{"formula": "Zr2COI2", "sg": "P2/c", "xc": "r2SCAN+D4", "remark": "or more", "largest principal value of the conduction-band effective mass tensor [m_e]": 50}
{"formula": "AgCuLu2Se4", "sg": "P3m1, no. 156", "xc": "a calculation of effective masses (r2SCAN on HSE06's structure, without spin-orbit coupling)", "remark": "or more", "largest principal value of the conduction-band effective mass tensor [m_e]": 50}